Calculated properties

compound	space group	case	method	remark	result
SnPb2Si	R3m	-	GGA-PBEsol	doubtful: the cell and its end members may not have kept one structure	energy of mixing from SnSi3 and SnPb3 in the R3m structure 139.4 meV/atom
YSc2Rh3Ni3In3	Imm2, no. 44	-	r²SCAN	-	energy of formation -0.6 eV/atom
ordered Ta0.5Nb0.5SbO5	Amm2, no. 38	-	SevenNet-0 (machine-learned potential)	-	lowest optical phonon at the zone centre (negative if imaginary) 64.41 cm⁻¹
silver tetrachloroaurate	C2/c, no. 15	+2% biaxial strain in the (001) plane	r2SCAN+D3(BJ)	-	lowest optical phonon at the zone centre (negative if imaginary) 24.87 cm⁻¹
Ta2Nb2Ru	I4/mmm, no. 139	-	r2SCAN-L	doubtful: it includes the strain energy of another functional's geometry	energy of formation -0.2 eV/atom
ordered Ga0.6Al0.4P0.4Sb0.6	R3m, no. 160	+1% biaxial strain in the (0001) plane	HISS	without LO-TO splitting	top optical phonon 403 cm-1
O3-lithium cobaltate	-	+3.6% uniaxial strain along [1-100]	GGA-PBEsol	-	calculated smallest direct gap 0.952 eV
Ga3P2As	Imm2, no. 44	-	GGA-PBEsol	-	transverse speed of sound in a polycrystal 3.296 km/s; elastic Debye temperature 395.1 K